First-principles data

1. the reaction MoCl4* + H* → MoCl3* + HCl* on Si-terminated Mo3Si(110) precovered with 14.8 H per nm², 1.35 nm² cell: optB88-vdW//rev-vdW-DF2 (remark: the same calculation in rev-vdW-DF2 missed its lab check on clean surfaces' barriers; an adsorbed state may be short-lived; the layer rearranges into a higher form than its reference, and a lower one may exist; the barrier may be too low, as DFT didn't follow the whole path; only an estimate, as no saddle converged) activation barrier from reactants adsorbed at infinite separation 2.72 eV
2. Ni(CH2CHCH2)2 + O → Ni(CH2CHCH2) + CH2CHCH2O reaction with all species adsorbed on Ni(111): rev-vdW-DF2 (remark: this method missed its lab check; the saddle is only one stage's, and another may be higher; DFT didn't follow the whole path) activation barrier from reactants adsorbed at infinite separation 1.31 eV
3. MoOCl3* + Al* → MoOCl2* + AlCl* over Mo(110) at an Al precoverage of 14.3 per nm², cell cross-section 1.12 nm^2: optB88-vdW//rev-vdW-DF2 (remark: the same calculation in rev-vdW-DF2 missed its lab check on clean surfaces' barriers; it may split as it lands) activation barrier from reactants adsorbed at infinite separation 0.64 eV
4. reaction of Ir(acac)2* with O* to form Ir(CH3C(O)CHC(CH2)O)(acac)* and OH* on the Ir(100) surface, acac: acetylacetonate: r2SCAN+rVV10//rev-vdW-DF2 (remark: the same calculation in rev-vdW-DF2 missed its lab check; the barrier may be too low, as DFT didn't follow the whole path; the barrier may be far too high, as the path may not begin at the reactant's lowest pose) activation barrier from reactants adsorbed at infinite separation 1.30 eV
5. the reaction cod* + O* → cyclo[CH2CH2CHCHCH2CHCHCH]* + OH* on Rh(100), cod: 1,5-cyclooctadiene: rev-vdW-DF2 (remark: this method missed its lab check; a lower path, on which other bonds change too, may exist) activation barrier from reactants adsorbed at infinite separation 1.18 eV
6. reaction of Ti(CH3)Cl3* with H* to form Ti(CH3)Cl2* and HCl* on Si-terminated C49-TiSi2(021) (cell with a < c < b): r2SCAN+rVV10//rev-vdW-DF2 (remark: the same calculation in rev-vdW-DF2 missed its lab check; an adsorbed state has a lower form, perhaps behind a barrier; only an estimate, as no saddle converged) activation barrier from reactants adsorbed at infinite separation 1.06 eV
7. W(110) surface reaction step WF6(s) + AlH3(s) → WF5(s) + AlH3F(s), with (s) denoting an adsorbed surface species: r2SCAN+rVV10//rev-vdW-DF2 (remark: the same calculation in rev-vdW-DF2 missed its lab check; an adsorbed state has a lower form, perhaps behind a barrier; the path may rise further; only an estimate, as no saddle converged) activation barrier from reactants adsorbed at infinite separation 0.25 eV
8. reaction Ru(CH2CHCHCH2)(PhEt)* + O* → Ru(CH2CHCHCH)(PhEt)* + OH* on Ru(10-15) precovered with 5.9 O per nm², 1.69 nm² cell, PhEt: ethylbenzene: optB88-vdW//rev-vdW-DF2 (remark: the same calculation in rev-vdW-DF2 missed its lab check on clean surfaces' barriers; the layer rearranges into a higher form than its reference, and a lower one may exist; the search may have missed a lower arrangement of the layer) activation barrier from reactants adsorbed at infinite separation 1.28 eV
9. MoCl5* + SiH3* → MoCl4* + SiH3Cl* step on the (110) surface of Mo5Si3 with Si termination: optB88-vdW//rev-vdW-DF2 (remark: the same calculation in rev-vdW-DF2 missed its lab check; a much lower path may exist; only an estimate, as no saddle converged; further bonds break past the saddle) activation barrier from reactants adsorbed at infinite separation 2.46 eV
10. the reaction MoF5* + H* → MoF4* + HF* on Si-terminated tetragonal MoSi2(112) precovered with 7.3 H per nm², 1.24 nm² cell: optB88-vdW//rev-vdW-DF2 (remark: the same calculation in rev-vdW-DF2 missed its lab check on clean surfaces' barriers; the surface itself rearranges; the layer rearranges into a higher form than its reference, and a lower one may exist; the path may rise further; only an estimate, as no saddle converged; further bonds break past the saddle) activation barrier from reactants adsorbed at infinite separation 1.91 eV
11. step SiH4* + I* → SiH3* + HI* on Si-terminated NbSi2(10-12) at a pre-existing I coverage of 5.2 per nm², cell cross-section 1.53 nm^2: optB88-vdW//rev-vdW-DF2 (remark: the same calculation in rev-vdW-DF2 missed its lab check on clean surfaces' barriers; the layer rearranges into a higher form than its reference, and a lower one may exist; the barrier may be too high, as the path starts above the reactants' lowest state) activation barrier from reactants adsorbed at infinite separation 2.29 eV
12. reaction Hf(MeCp)2(NH2)* + H* → Hf(MeCp)(NH2)* + MeCpH* on Hf/N-terminated HfN(100), MeCpH: 1-methylcyclopentadiene: RPBE//rev-vdW-DF2 (remark: the saddle is only one stage's, and another may be higher; DFT didn't follow the whole path) activation barrier from reactants adsorbed at infinite separation 1.09 eV
13. Al(C2H5)3* + CuCl* -> Al(C2H5)3Cl* + Cu* on Al/Cu-terminated θ CuAl2 (101): optB88-vdW//rev-vdW-DF2 (remark: the same calculation in rev-vdW-DF2 missed its lab check; the path's real top is probably higher; only an estimate, as no saddle converged) activation barrier from reactants adsorbed at infinite separation 0.95 eV
14. AlCl2* + NiCl2* → AlCl3* + NiCl* step on the (10-11) surface of Ni2Al3 with Al termination: RPBE//rev-vdW-DF2 (remark: the path may rise further; only an estimate, as no saddle converged) activation barrier from reactants adsorbed at infinite separation 0.93 eV
15. reaction HCl* + O* → OH* + Cl* on Al/Cu-terminated η2-CuAl(001) (axes b < c < a): RPBE//rev-vdW-DF2 activation barrier from reactants adsorbed at infinite separation 0.06 eV
16. NiCl(ads) + H(ads) → Ni(ads) + HCl(ads) on Al-terminated NiAl(100): RPBE//rev-vdW-DF2 (remark: freeing the products takes more than this barrier; the path's real top is probably higher; only an estimate, as no saddle converged; a reactant or product has no intact minimum) activation barrier from reactants adsorbed at infinite separation 1.99 eV
17. surface reaction Al(CH3)2ClF(ads) + RuF4(ads) → Ru(CH3)F4(ads) + Al(CH3)ClF(ads) on Al/Ru-terminated RuAl(110): RPBE//rev-vdW-DF2 (remark: an adsorbate has partly split; only an estimate, as no saddle converged; further bonds break past the saddle) activation barrier from reactants adsorbed at infinite separation 0.84 eV
18. reaction Al(CH3CH(CH2)CH3)3Cl* + ZrCp2Cl* → Zr(CH3CH(CH2)CH3)Cp2Cl* + Al(CH3CH(CH2)CH3)2Cl* on Al-terminated D023-ZrAl3(110): optB88-vdW//rev-vdW-DF2 (remark: the same calculation in rev-vdW-DF2 missed its lab check; a much lower path may exist; only an estimate, as no saddle converged) activation barrier from reactants adsorbed at infinite separation 1.67 eV
19. surface step TiF4* + Al* → TiF3* + AlF* on the Al-terminated Al3Ti(110) surface carrying 17.1 preadsorbed Al per nm², cell cross-section 1.4 nm^2: rev-vdW-DF2 (remark: this method missed its lab check on clean surfaces' barriers; the surface itself rearranges; the layer rearranges into a higher form than its reference, and a lower one may exist; a structure isn't fully relaxed; the barrier may be too low, as DFT didn't follow the whole path; DFT didn't follow the whole path) activation barrier from reactants adsorbed at infinite separation 0.07 eV
20. the reaction TiCl4* + SiI3* → TiCl3* + SiClI3* on Si/Ti-terminated Ti5Si3(0001): RPBE//rev-vdW-DF2 (remark: the program warned about an electronic state; close to its periodic image, so may depend on the cell's size; a much lower path may exist; the path's real top is probably higher; only an estimate, as no saddle converged) activation barrier from reactants adsorbed at infinite separation 2.41 eV
21. reaction SiH4* + Br* → SiH3* + HBr* on Sc/Si-terminated ScSi(010) (axes c < a < b): r2SCAN+rVV10//rev-vdW-DF2 (remark: the same calculation in rev-vdW-DF2 missed its lab check) activation barrier from reactants adsorbed at infinite separation 2.61 eV
22. reaction ZrCp2Cl2* + H* → ZrCp2Cl* + HCl* on Si-terminated ZrSi2(021) (axes c < a < b): rev-vdW-DF2 (remark: this method missed its lab check; a lower path, on which other bonds change too, may exist; the barrier may be far too high, as the path may not begin at the reactant's lowest pose) activation barrier from reactants adsorbed at infinite separation 1.92 eV
23. the reaction Ni(CH2CHCH2)2* + H* → Ni(CH2CHCH2)* + CH3CHCH2* on Si-terminated NiSi2(111) precovered with 7.8 H per nm², 1.15 nm² cell: RPBE//rev-vdW-DF2 (remark: the layer rearranges into a higher form than its reference, and a lower one may exist; the barrier may be too low, as DFT didn't follow the whole path; DFT didn't follow the whole path) activation barrier from reactants adsorbed at infinite separation 0.16 eV
24. H transfer from CH3CH2OH* to Me-amd* to form HMe-amd* and CH3CH2O* on Co(0001), HMe-amd: N,N'-dimethylacetamidine, Me-amd: N,N'-dimethylacetamidinate: rev-vdW-DF2 (remark: this method missed its lab check) activation barrier from reactants adsorbed at infinite separation 0.10 eV